Computed values

| formula | symmetry | system | method | remark | electron work function [eV] |
|---|---|---|---|---|---|
| Mg4Rh2PtAu | R-3m | (10-10) surface, 6.4 Å film | r2SCAN+SOC | - | 4.1 |
| IrSbAs | P2₁/c | (0 0 1) surface, film 8.8 angstroms in thickness | GGA-PBEsol | - | 4.7 |
| V2ZnN | P63/mmc | (10-10) surface, 5.0 Å film | BEEF-vdW | - | 4.2 |
| CaAgGa₄ | C2/m | (1 1 0) surface, film 15.3 angstroms in thickness | r²SCAN | - | 3.9 |
| CaTi₂Ga₄ | I4/mmm | (1 0 0) surface, film 10.2 angstroms in thickness | r2SCAN+SOC | - | 4.5 |
| La₃Zn₂Ga | Cmmm | (1 0 0) surface, film 7.8 angstroms in thickness | r2SCAN+D3(BJ) | - | 3.1 |
| NbWMo | - | (110) film, approximately 8 Å in thickness, {10-10}-oriented in the parent hexagonal frame, cobalt in place of the outermost tungsten | r²SCAN | - | 3.7 |
| Sc₃GaO | - | (110) film, about 13 Å thick, orientation given in the ordered crystal's axes, with indium in place of the outermost scandium | HSE | - | 4.0 |
| ZrPdAg | I4mm | (1 1 0) surface, film 4.9 angstroms in thickness | GGA-PBEsol | - | 4.2 |
| VPt2S4Te2 | C2/m | sheet, 1 layer | r2SCAN+D3(BJ) | doubtful: the cells may differ in a second way, such as a distortion that only some of them made, so their differences needn't come from the stated change | 5.4 |
| Sc₅GeTe₄ | I4/m | (1 0 0) surface, film 13.7 angstroms in thickness | GGA-PBEsol | - | 3.3 |
| Ag3Sn4 | C2/m | (001) surface, 11.1 Å film | LDA | - | 4.4 |
| Au2Al | Pnma | (001) surface, 4.4 Å film | MS-B86bl | - | 4.7 |
| CaAu₂Al | R-3m | (11-20) surface, film 4.5 angstroms in thickness | r2SCAN+D3(BJ)-ATM | - | 3.0 |
| HfZr₂ | P6/mmm | (10-10) surface, film 8.6 angstroms in thickness | HSE | - | 3.2 |
| MgZrAg | P4/nmm | (100) surface, 11.5 Å film | r²SCAN | - | 3.4 |
| Ti₂NbSn | Cmcm | (0 0 1) surface, film 7.1 angstroms in thickness | MS-B86bl | - | 4.2 |
| MgInBi | F-43m | (1 1 0) surface, film 7.4 angstroms in thickness | WC | - | 3.9 |
| Au₂ZnAl₂ | Pmmn | (0 1 0) surface, film 8.7 angstroms in thickness | SOGGA | - | 4.5 |
| Si₂C (disilicon carbide) | I4₁/amd | (1 1 0) surface, film 6.9 angstroms in thickness | HSE03 | - | 5.1 |
| Hf₃S₂SeTe₃ | Cm | sheet, number of layers: 2 | rev-vdW-DF2 | - | 5.0 |
| Cu₅Sb | - | (010) film, ca. 8 Å thick, outermost antimony exchanged for bismuth | r²SCAN | - | 4.1 |
| CaPtGeSi₂ | I4mm | (1 0 0) surface, film 8.5 angstroms in thickness | MGGAC | - | 4.4 |
| PdNi₃ | R-3m | (10-10) surface, film 4.4 angstroms in thickness | HSE | doubtful | 4.5 |